Simulation summary

formula; space group; case; theory; formation enthalpy [eV]
Ru2Co3Ni; Pm; neutral B interstitial, 36-atom cell, from the pure elements; PET-OMat-S (machine-learned potential); 0.56